{"compound": "YRu2Cd3", "space_group": "P6/mmm, No. 191", "system": "at 15 GPa", "method": "PBEsol+DMFT", "largest paramagnetic-state d-shell local moment at long times [μB]": 0.217, "maximum instantaneous local moment of a d shell [μB]": 1.456, "quasi-particle mass in units of the bare band mass": 1.207}
{"compound": "Ta7Co", "space_group": "Im-3m, No. 229", "system": "on the lattice of V7Co", "method": "PBEsol+DMFT", "largest paramagnetic-state d-shell local moment at long times [μB]": 0.113, "maximum instantaneous local moment of a d shell [μB]": 1.426, "quasi-particle mass in units of the bare band mass": 1.038}
{"compound": "CdFeC2O6", "space_group": "R-3", "method": "PBEsol+DMFT", "largest paramagnetic-state d-shell local moment at long times [μB]": 3.860, "maximum instantaneous local moment of a d shell [μB]": 3.878}
{"compound": "Mn3Si", "space_group": "Fm-3m", "system": "+1% biaxial strain in the (001) plane, other dimensions held", "method": "PBEsol+DMFT", "largest paramagnetic-state d-shell local moment at long times [μB]": 2.283, "maximum instantaneous local moment of a d shell [μB]": 2.742}
{"compound": "CrNbZn4", "space_group": "F-43m, No. 216", "method": "PBEsol+DMFT", "largest paramagnetic-state d-shell local moment at long times [μB]": 1.744, "maximum instantaneous local moment of a d shell [μB]": 2.769, "quasi-particle mass in units of the bare band mass": 2.344}
{"compound": "CoPd5", "space_group": "R32", "system": "-1% biaxial strain in the (0001) plane", "method": "PBEsol+DMFT", "largest paramagnetic-state d-shell local moment at long times [μB]": 1.913, "maximum instantaneous local moment of a d shell [μB]": 2.039}
{"compound": "WCrNi6", "space_group": "Pmm2, No. 25", "method": "PBEsol+DMFT", "largest paramagnetic-state d-shell local moment at long times [μB]": 2.207, "maximum instantaneous local moment of a d shell [μB]": 2.922}
{"compound": "Y4PdAu2Zn", "space_group": "R-3m, No. 166", "system": "-2% uniaxial strain along [11-20]", "method": "PBEsol+DMFT", "largest paramagnetic-state d-shell local moment at long times [μB]": 0.000, "maximum instantaneous local moment of a d shell [μB]": 0.730, "quasi-particle mass in units of the bare band mass": 1.001}
{"compound": "TiPd", "space_group": "P4/nmm, No. 129", "method": "PBEsol+DMFT", "largest paramagnetic-state d-shell local moment at long times [μB]": 0.164, "maximum instantaneous local moment of a d shell [μB]": 1.655, "quasi-particle mass in units of the bare band mass": 1.164}
{"compound": "Cr2Ru3Sn", "space_group": "P4/mmm, No. 123", "system": "on the lattice of Cr2Ru3Al", "method": "PBEsol+DMFT", "largest paramagnetic-state d-shell local moment at long times [μB]": 1.126, "maximum instantaneous local moment of a d shell [μB]": 2.273, "quasi-particle mass in units of the bare band mass": 1.830}
{"compound": "TiAu2", "space_group": "P6/mmm", "method": "PBEsol+DMFT", "largest paramagnetic-state d-shell local moment at long times [μB]": 0.259, "maximum instantaneous local moment of a d shell [μB]": 1.683, "quasi-particle mass in units of the bare band mass": 1.242}
{"compound": "CrFe2Te4", "space_group": "C2/m, No. 12", "method": "PBEsol+DMFT", "largest paramagnetic-state d-shell local moment at long times [μB]": 2.693, "maximum instantaneous local moment of a d shell [μB]": 3.111}
{"compound": "TiVCr2N4", "space_group": "Pmm2", "system": "at 1.5 GPa", "method": "PBEsol+DMFT", "largest paramagnetic-state d-shell local moment at long times [μB]": 2.330, "maximum instantaneous local moment of a d shell [μB]": 2.702}
{"compound": "Ta3Pd", "space_group": "Cmmm", "method": "PBEsol+DMFT", "largest paramagnetic-state d-shell local moment at long times [μB]": 0.000, "maximum instantaneous local moment of a d shell [μB]": 0.796, "quasi-particle mass in units of the bare band mass": 1.004}
{"compound": "Ba2CuO3", "space_group": "Immm, No. 71", "system": "+1.2% uniaxial strain along [010]", "method": "PBEsol+DMFT", "largest paramagnetic-state d-shell local moment at long times [μB]": 0.052, "maximum instantaneous local moment of a d shell [μB]": 0.677, "quasi-particle mass in units of the bare band mass": 1.174}
{"compound": "Fe3Pt2Ni", "space_group": "C2/m, No. 12", "system": "at 9 GPa", "method": "PBEsol+DMFT", "largest paramagnetic-state d-shell local moment at long times [μB]": 2.298, "maximum instantaneous local moment of a d shell [μB]": 2.635}
{"compound": "SrFeAl2", "space_group": "P21/m, No. 11", "method": "PBEsol+DMFT", "largest paramagnetic-state d-shell local moment at long times [μB]": 1.375, "maximum instantaneous local moment of a d shell [μB]": 2.049, "quasi-particle mass in units of the bare band mass": 2.456}
{"compound": "La4CoBiSb", "space_group": "Amm2", "system": "+3% uniaxial strain along [100]", "method": "PBEsol+DMFT", "largest paramagnetic-state d-shell local moment at long times [μB]": 0.080, "maximum instantaneous local moment of a d shell [μB]": 1.392, "quasi-particle mass in units of the bare band mass": 1.034}
{"compound": "VZr5C6", "space_group": "C2/m, No. 12", "method": "PBEsol+DMFT", "largest paramagnetic-state d-shell local moment at long times [μB]": 0.161, "maximum instantaneous local moment of a d shell [μB]": 1.734, "quasi-particle mass in units of the bare band mass": 1.080}
{"compound": "MoCo5", "space_group": "Cmmm", "system": "-3% biaxial strain in the (100) plane", "method": "PBEsol+DMFT", "largest paramagnetic-state d-shell local moment at long times [μB]": 0.503, "maximum instantaneous local moment of a d shell [μB]": 1.769, "quasi-particle mass in units of the bare band mass": 1.750}
{"compound": "TaCo", "space_group": "P4/nmm, No. 129", "method": "PBEsol+DMFT", "largest paramagnetic-state d-shell local moment at long times [μB]": 0.335, "maximum instantaneous local moment of a d shell [μB]": 1.458, "quasi-particle mass in units of the bare band mass": 1.450}
{"compound": "NiVGe", "space_group": "I4/mmm, No. 139", "method": "PBEsol+DMFT", "largest paramagnetic-state d-shell local moment at long times [μB]": 0.315, "maximum instantaneous local moment of a d shell [μB]": 1.871, "quasi-particle mass in units of the bare band mass": 1.360}
{"compound": "NbW4S9Te", "space_group": "R3m", "method": "PBEsol+DMFT", "largest paramagnetic-state d-shell local moment at long times [μB]": 0.200, "maximum instantaneous local moment of a d shell [μB]": 1.689, "quasi-particle mass in units of the bare band mass": 1.099}
{"compound": "CaNi2Sb2", "space_group": "C2/m", "method": "PBEsol+DMFT", "largest paramagnetic-state d-shell local moment at long times [μB]": 0.064, "maximum instantaneous local moment of a d shell [μB]": 0.930, "quasi-particle mass in units of the bare band mass": 1.242}
{"compound": "PtCo3Ni", "space_group": "R3m", "system": "-0.75% uniaxial strain along [010]", "method": "PBEsol+DMFT", "largest paramagnetic-state d-shell local moment at long times [μB]": 1.021, "maximum instantaneous local moment of a d shell [μB]": 1.708, "quasi-particle mass in units of the bare band mass": 2.463}
{"compound": "SrCoAl2", "space_group": "Cmcm", "method": "PBEsol+DMFT", "largest paramagnetic-state d-shell local moment at long times [μB]": 0.159, "maximum instantaneous local moment of a d shell [μB]": 1.340, "quasi-particle mass in units of the bare band mass": 1.227}
{"compound": "Mn3FeCo2Ni6", "space_group": "Pmm2, No. 25", "system": "+2% biaxial strain in the (001) plane", "method": "PBEsol+DMFT", "largest paramagnetic-state d-shell local moment at long times [μB]": 3.256, "maximum instantaneous local moment of a d shell [μB]": 3.487}
{"compound": "Ti4CoAg", "space_group": "P4/mmm", "method": "PBEsol+DMFT", "largest paramagnetic-state d-shell local moment at long times [μB]": 0.322, "maximum instantaneous local moment of a d shell [μB]": 1.682, "quasi-particle mass in units of the bare band mass": 1.334}
{"compound": "FeNi9Cu2", "space_group": "P4/mmm", "method": "PBEsol+DMFT", "largest paramagnetic-state d-shell local moment at long times [μB]": 2.421, "maximum instantaneous local moment of a d shell [μB]": 2.677}
{"compound": "diniobium carbide", "space_group": "P-3m1, No. 164", "system": "+1.5% biaxial strain in the (10-10) plane", "method": "PBEsol+DMFT", "largest paramagnetic-state d-shell local moment at long times [μB]": 0.071, "maximum instantaneous local moment of a d shell [μB]": 1.684, "quasi-particle mass in units of the bare band mass": 1.081}
{"compound": "Fe8Ag", "space_group": "I4/mmm, No. 139", "method": "PBEsol+DMFT", "largest paramagnetic-state d-shell local moment at long times [μB]": 2.108, "maximum instantaneous local moment of a d shell [μB]": 2.524}
{"compound": "L10 iron platinum", "space_group": "P4/mmm, No. 123", "method": "PBEsol+DMFT", "largest paramagnetic-state d-shell local moment at long times [μB]": 2.662, "maximum instantaneous local moment of a d shell [μB]": 2.866}